| Compound | System | Theory | Remark | Result |
|---|---|---|---|---|
| decomposition of adsorbed Co(CO)4 to adsorbed Co(CO)3 and CO over Co/Si-terminated CoSi(100) with 13.7 preadsorbed silicon atoms per square nanometer | 1.17 nm² cell | rev-vdW-DF2 | the saddle has no imaginary mode on a rigid slab; the surface itself rearranges | cobalt-carbon distance in the activated complex (bond being broken) 2.99 angstrom; net adsorbate charge at the transition state from Bader analysis -2.51 e; zero-point energy correction to the forward activation energy -0.02 eV |
| the reaction Co(CO)3(NO)* → Co(CO)2(NO)* + CO* on Al/Co-terminated CoAl(110) precovered with 4.4 H per nm² | 0.91 nm² cell | rev-vdW-DF2 | - | cobalt-carbon distance in the activated complex (bond being broken) 1.96 angstrom; modulus of the imaginary harmonic frequency of the transition structure on a rigid slab 32 1/cm; net adsorbate charge at the transition state from Bader analysis -1.51 e; zero-point energy correction to the forward activation energy 0.01 eV |